[DFT-PBEsol] CuAu-I-type MnPd: formation energy per atom = -0.20 eV atom⁻¹
[DFT-PBEsol] Ti3CrAl2C2 (P3m1): formation energy per atom = -0.62 eV atom⁻¹
[r2SCAN+D3(BJ)] trigonal Se2Te4V3 (P3m1): formation energy per atom = -0.50 eV atom⁻¹
[TM] monoclinic S3SeWZr (Pm) (remark: doubtful: it includes the strain energy of another functional's geometry): formation energy per atom = -0.98 eV atom⁻¹
[RPA@r2SCAN] chalcopyrite N2SnZn (I-42d): formation energy per atom = -0.08 eV atom⁻¹
[DFT (r2SCAN)] Ba3As2Sb (P-62m): formation energy per atom = -1.26 eV atom⁻¹
[hybrid DFT (HSE06)] rhombohedral ordered AlP0.25Sb0.75 (R3m) (remark: doubtful: it includes the strain energy of another functional's geometry): formation energy per atom = -0.33 eV atom⁻¹
[hybrid DFT (HSE06)] tetragonal Ge2Pt2Y (I4/mmm): formation energy per atom = -0.96 eV atom⁻¹
[DFT (LDA)] Pt2NiZn (Pmmm), spins ferromagnetic (remark: doubtful: it includes the strain energy of another functional's geometry): formation energy per atom = -0.28 eV atom⁻¹
[PET-OMat-S (machine-learned potential)] MnFeIr2Co2In2 (P-4m2): formation energy per atom = -0.01 eV atom⁻¹
[PET-MAD-S 1.6+D3(BJ) (machine-learned potential)] Sr2MgCl6 (C2/m): formation energy per atom = -2.64 eV atom⁻¹
[PET-OMat-S (machine-learned potential)] cubic IrMnMoTa (P-43m): formation energy per atom = -0.22 eV atom⁻¹